Simulation summary

crystal; symmetry; case; functional; result
tetragonal ordered AgIn0.5Al0.5Se2; I-4; (101) surface plane, terminated by Ag over Se and, on the other side, terminated by Se over Al, Se and In; r2SCAN+rVV10; "avg. surface energy γ_s 0.51 J/m^2; mean surface stress (f_xx + f_yy)/2 (tension positive) 0.1 N/m"
CaO2; Pna21; (210) surface, ending in O over Ca, from the bulk band edges; r2SCAN; ionisation energy 4.75 eV
orthorhombic N2O3Ti3; Cmcm; (110) surface plane, terminated by 2 N over O; r2SCAN; surface energy 0.96 J/m^2
monoclinic Ga2O3; -; Be incorporated on the Ga sublattice complexed with Sn incorporated on the Ga sublattice; r2SCAN; lowest energy found at a separation of 4.47 Å relative to the nearest-neighbor pair (charge state 0) 0.22 eV
orthorhombic O2SrZn; Pnma; (001) surface plane, terminated by O over SrZn; r2SCAN; "energy of filled surface states above the top of the valence band 0.31 eV; mean tensile surface stress (τ_11 + τ_22)/2 -1.3 N/m"
rhombohedral CPdV2; R-3m; (0001) surface plane, terminated by Pd over V and, on the other side, terminated by V over C; r2SCAN; "avg. surface energy γ_s 1.95 J/m^2; mean surface stress (f_xx + f_yy)/2 (tension positive) 0.5 N/m"
Al4SbAs3; P-43m; -; r2SCAN+rVV10; "calculated smallest direct band-gap energy E_g,dir 1.06 eV; calculated E_g (with SOC) 0.92 eV"
cubic AuIn2; Fm-3m; (110) surface plane, terminated by AuIn2 over AuIn2; r2SCAN; surface energy 0.69 J/m^2